First-principles data

| formula | symmetry | case | method | result |
|---|---|---|---|---|
| Cu2ZnSnO4 | P-3m1 | +2.25% (0001) biaxial strain | DFT-LDA | magnetization M 0.00 μB/atom |
| In3NPAs | P3m1 | +1.5% [0001] uniaxial strain | PET-OMat-S (machine-learned potential) | cell volume per atom 23.9 Å^3/atom |